Calculated properties

amorphous Al2O3 with 7.2 OH per nm², tetrakis(dimethylamido)hafnium adsorbed on a full inhibitor layer of acetylacetone (enol) (bound by Hacac + OH* → C5H7O2* + H2O; 3.6 per nm²), less one molecule per cell,, 1.11 nm² cell by transition-state theory on HSE06-D3(BJ)//r2SCAN+rVV10 (remark: not checked against measurements; one patch of a glass that a learned potential made; the slab has a lower form; with estimated vibrations) => k<sub>B</sub> T² d ln k<sub>des</sub>/dT for molecular desorption at 250 °C 0.67 eV, common logarithm of k<sub>des</sub> in s⁻¹ for the molecularly adsorbed species leaving intact at 150 °C 11.1, common logarithm of k<sub>des</sub> in s⁻¹ for the molecularly adsorbed species leaving intact at 250 °C 12.6
Ge-site-doped SiGe (F-43m) with 7.3×10²⁰ In atoms per cm³ (3.12% of that sublattice), non-SOC calculation, ordered alloy host at its undoped r2SCAN lattice constants, periodic neutral impurity array by HSE06 on r2SCAN geometries (remark: not checked against measurements) => relative band velocity at E<sub>F</sub> (doped/undoped, with the dopant-array band-folding correction) 0.99, band-unfolding weight on the Fermi surface 82 %, In character of the band at the Fermi surface 6.9 %, Fermi-surface band character from the original atom on the dopant site, before substitution 1.9 %
vapor-phase oxidative addition (OA) step NiCl<sub>2</sub> + NH<sub>3</sub> → NiH(NH<sub>2</sub>)Cl<sub>2</sub> by ωB97X-D3(BJ) => atomic charge of Ni in the first reactant from Hirshfeld population analysis 0.41 e, r(N-H) for the reacting bond of reactant 2 1.01 Å, N-H Mayer BO (reacting bond, reactant 2) 1.00, q<sub>Hirshfeld</sub>(N) in reactant 2 -0.33 e
Cl on O's site in amorphous InGaZnO4, at an O site originally bonded to Zn at 1.96 Å, In at 2.03 Å, In at 2.08 Å, Fermi level at the conduction band minimum, against ½Cl2 and ½O2 by r²SCAN (remark: a learned potential made the glass; not checked against measurements; one site in one model) => defect formation energy E^f[X^q] for q = +1 1.04 eV
gas-phase formation of MoO<sub>2</sub>(HCOO)I and HI from MoO<sub>2</sub>I<sub>2</sub> and HCOOH by protonolysis by ωB97X-D3(BJ) => ΔS‡ (298 K, 1 bar, singlet path, vs. separated reactants) -166.2 J/(mol K), ZPE contribution to ΔH‡ relative to the separated reactants on the singlet surface -10.9 kJ mol⁻¹
rock salt AlN, unstrained by GGA-PBEsol (remark: the same calculation in HSE06 missed its lab check) => calculated band gap 4.53 eV
a-SiCN:H with 21 at.% H (modeled as Si<sub>46</sub>N<sub>32</sub>C<sub>26</sub>H<sub>28</sub>), one Ne atom, migration saddle point at a single cell's bottleneck, within a ring of 6 Si, 3 C and 3 N, nearest atom of the unperturbed glass 1.47 Å from the center, Ne–H the shortest contact at 1.87 Å by r2SCAN+rVV10 (remark: the glass is a bond-switching model) => harmonic vibrational frequency of the guest's highest mode with the glass atoms frozen 440 cm⁻¹, 2nd largest harmonic wavenumber of the guest species with the host immobilized 260 cm⁻¹
methyl-terminated OSG (SiCOH) with Me/Si = 1.0 (Si<sub>22</sub>C<sub>22</sub>O<sub>33</sub>H<sub>66</sub> cell), one Ar atom, lowest-energy site in one cell, centered 2.22 Å from the nearest atom of the pristine glass, shortest contact Ar–H 2.74 Å by rev-vdW-DF2 on r2SCAN+rVV10 geometries (remark: not checked against measurements; the glass is a bond-switching model) => solution energy E<sub>sol</sub> (gas-phase reference, negative = bound) -0.13 eV